Simulation summary

r²SCAN+rVV10 gives a 6-atom Fe cluster on TiN(111) capped by 1 ML NH occupying the N sites of the following layer (lowest-lying isomer found, unreacted with the support) (remark: this method missed its lab check; rests on an intact structure that is metastable against reacting with the surface; an idealized termination) a binding energy per atom against isolated adatoms (positive if bound) of 0.19 eV, an energy to detach one atom as an isolated adatom of 0.58 eV, an energy per atom relative to the bulk metal of 1.82 eV, a binding energy per atom against free atoms (positive if bound) of 3.06 eV, an energy to split into adsorbed clusters of 4 and 2 atoms of 0.35 eV and an energy to split into adsorbed clusters of 3 and 3 atoms of 0.16 eV.